When GaScInN3 (space group Cc) is calculated with vdW-DF-cx (remark: doubtful: it includes the strain energy of another functional's geometry), the energy of mixing from GaIn2N3 and GaSc2N3 in the Imm2 structure is -5.520 meV/atom.
When Ga2ScIn3N6 (space group P1) is calculated with HSE06, the energy of mixing from GaIn2N3 and GaSc2N3 in the Imm2 structure is -2.893 meV/atom.